DFT-PBEsol gives the band of the symmetric C-H stretch of CH3 bonded to Al (one mode per cell) at the reacting site after the step O-SiMe3* + AlMe2(OiPr) → O-AlMe(OiPr)* + SiMe4 (earlier: SiMe3(NMe2) binds at O-H and loses NMe2 as HNMe2) on α-cristobalite SiO2(101) with a single-silanol density of 4.9 nm⁻² (1.6 nm² surface cell) (remark: such values missed their lab check in r2SCAN+rVV10; the product may have lower forms) a harmonic vibrational frequency of 2943 cm⁻¹.